Computed values

| compound | case | functional | remark | C_Q(¹⁷O) [MHz] |
|---|---|---|---|---|
| a-InGaZnO4 (cooling rate 3 K/ps) | O atom (bonded to 1 In and 3 Zn; 2.98 Å from the defect) at an O vacancy (charge +2; the missing O was bonded to 1 In, 1 Ga and 1 Zn; nearest metals Zn at 2.3 Å, Zn at 2.8 Å, Ga at 3.0 Å, Ga at 3.0 Å and In at 3.2 Å) | HSE06 on r2SCAN geometries | such values missed their lab check; a learned potential made the glass | -3.04 |